Simulation summary

Calculations on MoOCl4 adsorbed on a full inhibitor layer of butanethiol (bound by BuSH → C4H9S* + ½ H2; 6.1 per nm²), less one molecule per cell, on clean W(110) (cell footprint 1.48 nm², gas pressure set to 10 Pa) with transition-state theory on rev-vdW-DF2//r²SCAN+rVV10 (remark: not checked against measurements; the reference layer relaxed to a lower form; with estimated vibrations) yield a lg θeq for molecular adsorption at 400 °C, with no reactions considered of 0.0.
Calculations on the reaction ZrCl4 → ZrCl3* + Cl* at a full inhibitor layer of aniline (bound by aniline → C6H6N* + ½ H2; 4.5 per nm²), less one molecule per cell, on bare TiN(100) surface (in-plane cell area 1.78 nm²) with optB88-vdW//r²SCAN+rVV10 (remark: not checked against measurements; its electronic state is in doubt) yield a ΔE, separated reactants → adsorbed products of -1.17 eV.
With r²SCAN+rVV10, we obtain for diethylzinc adsorbed on a full inhibitor layer of (dimethylamino)trimethylsilane (bound by SiMe3(NMe2) + H* → SiC3H9* + C2H7N; 2.5 per nm²) on non-crystalline HfO2 with 6.7 surface OH groups per square nanometer (in-plane cell area 1.19 nm²) (remark: one patch of a glass that a learned potential made) a minimum interatomic distance between Zn of the adsorbed molecule and H of the inhibitor layer of 2.57 Å, a precursor Zn height relative to the top of the undisturbed layer (highest heavy atom) of -0.3 Å and a total Bader charge of the adsorbed molecule of -0.01 e.
Calculations on dimethylbis(methylcyclopentadienyl)hafnium adsorbed on a full inhibitor layer of butanethiol (bound by BuSH → C4H9S* + ½ H2; 5.7 per nm²), less one molecule per cell, on clean Ru(0001) (cell footprint 1.57 nm², gas pressure set to 10 Pa) with transition-state theory on r²SCAN+rVV10 (remark: not checked against measurements; with estimated vibrations) yield a lg θeq for molecular adsorption at 250 °C, with no reactions considered of -8.6.
With transition-state theory on HSE06-D3(BJ)//r²SCAN+rVV10, we obtain for the reaction O-H* + Co(iPr-amd)2 → O-Co(iPr-amd)* + HiPr-amd (Co(iPr-amd)2 = bis(N,N'-diisopropylacetamidinato)cobalt) at a full inhibitor layer of (dimethylamino)trimethylsilane (bound by SiMe3(NMe2) + H* → SiC3H9* + C2H7N; 2.8 per nm²), less one molecule per cell, on non-crystalline SiO2 with 4.1 surface OH groups per square nanometer (cell footprint 1.45 nm², gas pressure set to 10 Pa) (remark: not checked against measurements; one patch of a glass that a learned potential made; the slab has a lower form; with estimated vibrations) a log₁₀ of the net reaction rate per surface site (s⁻¹) at 150 °C, side reactions ignored of -1.5, a log₁₀ of the net reaction rate per surface site (s⁻¹) at 250 °C, side reactions ignored of -2.2 and a log₁₀ of the net reaction rate per surface site (s⁻¹) at 350 °C, side reactions ignored of -2.7.
Calculations on the reaction Ru(PhEt)(Et-chd) → Ru(Et-chd)* + PhEt* (Ru(PhEt)(Et-chd) = (1-ethyl-1,4-cyclohexadiene)(ethylbenzene)ruthenium) at a full inhibitor layer of aniline (bound by aniline → C6H6N* + ½ H2; 5.4 per nm²) on bare Cu(111) (1.48 nm² cell, gas at 10 Pa) with transition-state theory on r²SCAN+rVV10 (remark: not checked against measurements; a higher saddle may lie on the way; a surface atom is drawn up, over an unknown barrier; from a constrained structure, not a true saddle; with estimated vibrations) yield an Ea(from adsorbed state, 250 °C) in the Arrhenius rate law of 2.82 eV, a base-10 logarithm of the Arrhenius A factor for reaction from the adsorbed precursor state in s⁻¹ at 250 °C of 14.0, a log10 k_fwd (k_fwd in s⁻¹, adsorbed reactant) at 250 °C of -13.1, a log10(k_−1/s⁻¹) for the reverse step at 250 °C of 7.2 and a log10 of the forward turnover frequency in s⁻¹ at 250 °C, neglecting the reverse reaction of -22.6.
Calculations on bis(acetylacetonato)dioxomolybdenum adsorbed on a full inhibitor layer of (dimethylamino)trimethylsilane (bound by SiMe3(NMe2) + H* → SiC3H9* + C2H7N; 2.7 per nm²) on amorphous Al2O3 with 7.2 OH per nm² (1.11 nm² cell) with r²SCAN+rVV10 (remark: not checked against measurements; one patch of a glass that a learned potential made; the slab has a lower form) yield an energy of molecular adsorption, with negative values meaning bound of -0.90 eV.
Calculations on the reaction [C6H6N]* + MoF6 → F* + [C6H6N]MoF5* at a full inhibitor layer of aniline (bound by aniline → C6H6N* + ½ H2; 2.6 per nm²) on clean Mo(110) (in-plane cell area 1.54 nm²) with rev-vdW-DF2//r²SCAN+rVV10 (remark: not checked against measurements) yield a TS energy relative to separated reactants of -0.85 eV and a ΔE, separated reactants → adsorbed products of -1.21 eV.
With optB88-vdW//r²SCAN+rVV10, we obtain for the reaction [C6H5N]H* + Hf(NMe2)4 → [C6H5N]Hf(NMe2)3* + HNMe2 (Hf(NMe2)4 = tetrakis(dimethylamido)hafnium) at a full inhibitor layer of aniline (bound by aniline + OH* → C6H6N* + H2O; 3.3 per nm²) on hydroxylated h-La2O3(0001) with 10.0 OH nm⁻² (in-plane cell area 1.20 nm²) (remark: not checked against measurements; a higher saddle may lie on the way; an unconfirmed saddle; other bonds change too; the slab has a lower form; the surface has many forms, and lower ones may exist; the true top may be higher) a TS energy relative to separated reactants of 0.65 eV and an energy barrier with respect to the adsorbed state of 1.67 eV.
Calculations on the reaction O-H* + Mo(C6H6)2 → O-Mo(C6H6)(C6H6·H)* on model native oxide of Mo: a-MoO3, 4.1 OH nm⁻² (in-plane cell area 1.46 nm²) with r²SCAN+rVV10 (remark: a structure isn't fully relaxed; an unconfirmed saddle; one patch of a glass that a learned potential made) yield a Bader charge of the reacting H atom at the transition state of 0.16 e, a Bader charge of the reacting Mo atom at the transition state of 1.18 e and a Bader charge of the reacting C atom at the transition state of -0.09 e.
Calculations on the reaction HfCl4 → HfCl3* + Cl* at a full inhibitor layer of (dimethylamino)trimethylsilane (bound by SiMe3(NMe2) → SiC5H14N* + ½ H2; 1.9 per nm²), less one molecule per cell, on bare cubic-phase TaN(100) with a distortion (cell footprint 1.54 nm², gas pressure set to 10 Pa) with transition-state theory on rev-vdW-DF2//r²SCAN+rVV10 (remark: not checked against measurements; its electronic state is in doubt; the ideal slab's distortion is peculiar to this cell; with estimated vibrations) yield an Ea(from adsorbed state, 250 °C) in the Arrhenius rate law of 0.63 eV, a log10 k_fwd (k_fwd in s⁻¹, adsorbed reactant) at 250 °C of 7.1, a log10(k_−1/s⁻¹) for the reverse step at 250 °C of 7.0 and a log10 of the forward turnover frequency in s⁻¹ at 250 °C, neglecting the reverse reaction of 4.1.
Calculations on the reaction Si3H8 → SiH(SiH3)2* + H* (opening one of the surface's Si-Ge bonds) on H-covered Si0.5Ge0.5(100)-(2×1) in which both atoms of every dimer carry one H each (in-plane cell area 1.22 nm²) with HSE06-D3(BJ)//r²SCAN+rVV10 (remark: r2SCAN+rVV10 missed its lab check on barriers; one random arrangement of the alloy) yield an energy barrier with respect to the adsorbed state of 2.10 eV and a TS energy relative to separated reactants of 1.41 eV.
Calculations on the reaction Ru(EtCp)2 → C14H17Ru* + H* (by C-H scission, on the surface's metal atoms; Ru(EtCp)2 = bis(ethylcyclopentadienyl)ruthenium) at a full inhibitor layer of aniline (bound by aniline + OH* → C6H6N* + H2O; 3.8 per nm²), less one molecule per cell, on OH-terminated disordered RuO2 layer on Ru(0001) at 3.8 OH/nm², modelling native ruthenium oxide (cell footprint 1.57 nm², gas pressure set to 10 Pa) with transition-state theory on r²SCAN+rVV10 (remark: not checked against measurements; its electronic state is in doubt; one patch of a glass that a learned potential made; other bonds change too; the inhibitors move aside, over an unknown barrier; with estimated vibrations) yield an Ea(from adsorbed state, 250 °C) in the Arrhenius rate law of 0.95 eV, a base-10 logarithm of the Arrhenius A factor for reaction from the adsorbed precursor state in s⁻¹ at 250 °C of 13.5, a log10 k_fwd (k_fwd in s⁻¹, adsorbed reactant) at 250 °C of 4.4, a log10(k_−1/s⁻¹) for the reverse step at 250 °C of 10.0 and a log10 of the forward turnover frequency in s⁻¹ at 250 °C, neglecting the reverse reaction of 1.5.
Calculations on the reaction N-H* + HfCl4 → N-HfCl3* + HCl at a full inhibitor layer of butanethiol (bound by BuSH + NH2* → C4H9S* + NH3; 3.4 per nm²), less one molecule per cell, on Si(100)-2×1 fully covered by H–Si–Si–NH2 dimers with the same orientation along the row (cell footprint 1.18 nm², gas pressure set to 10 Pa) with transition-state theory on HSE06-D3(BJ)//r²SCAN+rVV10 (remark: not checked against measurements; from a constrained structure, not a true saddle; with estimated vibrations) yield a log₁₀ of the net reaction rate per surface site (s⁻¹) at 150 °C, side reactions ignored of -3.8, a log₁₀ of the net reaction rate per surface site (s⁻¹) at 250 °C, side reactions ignored of -0.4 and a log₁₀ of the net reaction rate per surface site (s⁻¹) at 350 °C, side reactions ignored of 0.8.
Calculations on the reaction N-H* + Mn(EtCp)2 → N-Mn(EtCp)* + EtCpH (Mn(EtCp)2 = bis(ethylcyclopentadienyl)manganese) on a-Si3N4 with 4.3 NH2/nm² and 4.3 NH/nm² (in-plane cell area 1.16 nm²) with HSE06-D3(BJ)//r²SCAN+rVV10 (remark: not checked against measurements; its edge-sharing tetrahedra may be unusually reactive; one patch of a glass that a learned potential made; the slab has a lower form) yield an energy cost of desorbing the volatile by-product of 0.90 eV.